Mo (No. 229), vacancy-trapped iodine, I adjacent to 14 Mo; RPBE on rescaled r²SCAN geometries (remark: not checked against measurements; the small cell strains the interstitial, raising its energy); binding energy of interstitial I to the vacancy (positive if they attract, without zero-point energy) 9.76 eV; binding energy of interstitial I to the vacancy (positive if they attract, with zero-point energy from r2SCAN) 9.77 eV
Ti2N (P42/mnm), I trapped at a vacancy of N, I next to 8 Ti and 3 N, host Ti displaced off the lattice sites; r2SCAN (remark: not checked against measurements; the lowest interstitial has a host atom off its site, which may take a high barrier to reach; in the undisturbed crystal it would dissolve less, bind to vacancies more strongly and perhaps move faster; the small cell strains the interstitial, raising its energy); binding energy of interstitial I to the vacancy (positive if they attract, without zero-point energy) 1.20 eV; binding energy of interstitial I to the vacancy (positive if they attract, with zero-point energy) 1.20 eV